Simulation summary

With r2SCAN+rVV10, we obtain for dicobalt hexacarbonyl tert-butylacetylene adsorbed on bare α-quartz SiO2(0001), closed by siloxane bridges (coverage 0.70 per nm², intact) a smallest interatomic distance between non-bonded adsorbate H and surface O atoms of 2.37 Å and a largest change in d(C–C) from the free to the adsorbed molecule of 0.010 Å.
Calculations on a free-standing (001) film of 6 cation layers cut from monoclinic (P21/c) HfO2 (with 2 NH3 taken up on each face per 26 Å² cell) with r2SCAN+rVV10 (remark: the same calculation in HSE06 missed its lab check; sensitive to the arrangement of H; the k-mesh can miss a band edge) yield an IP (bulk VBM, average of both sides) of 4.55 eV.
Calculations on the reaction cyclo[C(C)CCC(CC)CHCH]* → cyclo[C(C)CCC(C)CHCH]* + C* on Ru(10-15) with harmonic transition-state theory on rev-vdW-DF2 (remark: this method missed its lab check on barriers) yield a log10 of the forward rate constant in s⁻¹ at 200 °C of -3.6, a log10 of the forward rate constant in s⁻¹ at 300 °C of -0.7, a log10 of the forward rate constant in s⁻¹ at 400 °C of 1.4 and a common logarithm of the rate constant of the back reaction in s⁻¹ per site, at 300 °C and unit coverages of -0.6.
With r2SCAN, we obtain for a P–vacancy defect pair (PAs–VAs) in zinc-blende gallium monoarsenide (in the lowest form on its migration path) (remark: this method missed its lab check) a minimum eigenvalue of the elastic dipole tensor P(q = -1), electron chemical potential at the VBM (positive for a defect that expands the host) of -18.6 eV, a middle eigenvalue of the elastic dipole tensor, charge state -1, E_F at the valence band maximum (positive for lattice expansion) of -18.4 eV and a largest eigenvalue of the defect force-dipole tensor at charge -1, with the Fermi level at the valence band edge (positive when the defect expands the lattice) of -4.2 eV.